Simulation summary

Formula  Case  Method  Remark  Result
the reaction CH2CNHCH2* → CH2CNHCH* + H* on Co/Si-terminated CoSi(100)  -  RPBE//rev-vdW-DF2  not checked against measurements  reaction energy (each species adsorbed separately) 0.15 eV
the reaction SiH2Cl* → SiH2* + Cl* on Si-terminated MnP-type RhSi(011) (axes b < a < c)  -  optB88-vdW//rev-vdW-DF2  not checked against measurements  reaction energy (each species adsorbed separately) -0.20 eV
methylated amorphous SiO2 (a model of SiOCH), with 2.8 Si-CH3 and 1.4 OH per nm²  reaction [C2H3O2]* + RuCp2 → C5H5* + [C2H3O2]Ru(C5H5) (RuCp2 = bis(cyclopentadienyl)ruthenium) at a full inhibitor layer of acetic acid (bound by AcOH + OH* → C2H3O2* + H2O; 0.7 per nm²), 1.45 nm² cell  optB88-vdW//r2SCAN+rVV10  not checked against measurements; one patch of a glass that a learned potential made; the slab may have a lower form  reaction energy (from the separated reactants to the separated products) 2.56 eV
the reaction AlH3Br* → AlH3* + Br* on Mo(110)  -  rev-vdW-DF2  this method puts whole depositions too far uphill; a bond is so stretched that an adsorbate may be little more than its pieces  reaction energy (each species adsorbed separately) -0.30 eV